DFT results

At the ωB97M-V//ωB97X-D3(BJ) level, gaseous AlMe3(PH3) (name: trimethyl(phosphine)aluminium) (remark: the ion is at best metastable) shows a hydrogen 1s content of the orbital containing the added electron in the relaxed negative ion of 39 %, a phosphorus 3p content of the orbital containing the added electron in the relaxed negative ion of 26 %, an aluminum 3p content of the orbital containing the added electron in the relaxed negative ion of 10 %, a carbon 2p content of the orbital containing the added electron in the relaxed negative ion of 4 %, a contribution from outside the free atoms' occupied shells to the extra electron's orbital in the optimised anion of 14 % and a r_rms of the extra electron's orbital in the relaxed anion of 2.4 Å.